{"formula": "BeCN₂", "sg": "I4̄m2", "case": "S_N, in equilibrium with the phases into which the crystal would decompose", "xc": "r2SCAN with HSE06 band edges", "defect formation energy at the valence band maximum (q = +1) [eV]": 1.12, "defect formation energy at the valence band maximum (q = 0) [eV]": 3.68, "defect formation energy at the valence band maximum (q = -1) [eV]": 5.55, "defect formation energy at the valence band maximum (q = -2) [eV]": 9.89, "defect formation energy at the valence band maximum (q = -3) [eV]": 15.21}
{"formula": "low carnegieite (NaAlSiO₄)", "case": "Va_O, site 4a at 0.24 0.35 0.4", "xc": "DD-RSH-CAM", "remark": "further charges may be stable", "(2+/0) defect level above the top of the valence band [eV]": 4.89, "(2+/0) defect level below the bottom of the conduction band [eV]": 4.79}
{"formula": "MgIn2SnAs4", "sg": "I-42m", "case": "Al on Sn's site", "xc": "r2SCAN+rVV10 with HSE06 band edges", "(0/−) defect level above the top of the valence band [eV]": 0.03, "(0/−) defect level below the bottom of the conduction band [eV]": 0.89}
{"formula": "CaLaGa₃S₇", "sg": "P2₁", "case": "electron self-trapping", "xc": "DFT (r2SCAN)", "self-trapping energy [eV]": 0.08, "energy level below the conduction band minimum [eV]": 1.34, "structural distortion energy ΔE_dist [eV]": 1.26}
{"formula": "AgBi3O2(PO4)2", "sg": "P1", "case": "interstitial H", "xc": "r2SCAN with HSE06 band edges", "(+/0) defect level above the top of the valence band [eV]": 2.73, "(+/0) defect level below the bottom of the conduction band [eV]": 0.99, "(0/−) defect level above the top of the valence band [eV]": 2.79, "(0/−) defect level below the bottom of the conduction band [eV]": 0.93}
{"formula": "wurtzite AlN", "case": "O_N–Nᵢ complex", "xc": "DFT (r2SCAN)", "remark": "O_N–N_i(-2) has rearranged away from the named sites", "binding energy (positive means attraction) for (O_N–Nᵢ)′′ formed from O_N• + Nᵢ′′′ [eV]": 4.65}
{"formula": "Ba₂Zn", "sg": "I4/mmm", "xc": "r2SCAN+rVV10", "relaxation strain of the exfoliated layer [%]": -1.6, "bulk interlayer spacing [angstrom]": 7.52, "shortest interatomic distance between layers [angstrom]": 4.74}
{"formula": "Ag₂AlBSe₄(101) slab", "sg": "I4̄", "case": "outermost layer Se, subsurface B, from the bulk band edges", "xc": "DFT (r2SCAN)", "electron affinity (EA) [eV]": 4.10}
{"formula": "Al₂.₅₃₃Sb₁.₄₆₇C₃", "sg": "R3̄m", "case": "substitutionally disordered alloy", "xc": "DFT (r2SCAN)", "remark": "The cell didn't keep the structure that is given, since its atoms moved up to 1.2 Å from their sites, so its values are those of a distorted form", "avg. interatomic distance for bonded Al–C pairs [angstrom]": 2.14, "avg. interatomic distance for bonded Sb–C pairs [angstrom]": 2.49}
{"formula": "Al₃BC₃", "sg": "P6₃cm", "case": "C_Al, site 4b at 1/3 2/3 0.03", "xc": "r2SCAN with HSE06 band edges", "zero-phonon line (ZPL) for hole capture at q = 0 [eV]": 1.70, "lattice relaxation energy for hole capture by the 0 charge state [eV]": 0.32, "average vibrational quantum for hole capture by a center of charge 0 [meV]": 90, "lower-bound Huang-Rhys factor for capture of a hole by the defect with charge 0": 3.5, "ΔEb (classical, nonradiative hole capture, q = 0) [eV]": 1.50, "PL band maximum ħω_max for radiative capture of a VBM hole in charge state 0 [eV]": 1.38}
{"formula": "CuNb13O33", "sg": "C2/m", "case": "(001) surface, ending in half a plane of NbO over O, from the bulk band edges", "xc": "hybrid DFT (HSE06)", "electron affinity (EA) [eV]": 5.48}
{"formula": "rock-salt BaS", "sg": "Fm-3m", "case": "P on S's site", "xc": "r2SCAN+rVV10 with HSE06 band edges", "remark": "further charges may be stable", "PL FWHM (300 K, hole capture, initial charge -1) [eV]": 0.38}
{"formula": "Ti0.75Lu0.25B2", "sg": "P6/mmm", "case": "random alloy", "xc": "DFT (r2SCAN)", "formation energy per atom [eV atom⁻¹]": -0.99}
{"formula": "SrCoGe", "sg": "P4/nmm", "xc": "r2SCAN+rVV10", "average volume per atom [Å^3/atom]": 24.0}
{"formula": "Ag₂GaAlO₄(101̄0) slab", "sg": "P3̄m1", "case": "outermost layer AgO₂, subsurface GaAl", "xc": "DFT (r2SCAN)", "surface energy per unit area [J/m^2]": 0.90}
{"formula": "orthorhombic YF₃", "case": "neutral Va_Y, Y-rich", "xc": "DFT (r2SCAN)", "formation enthalpy [eV]": 21.13}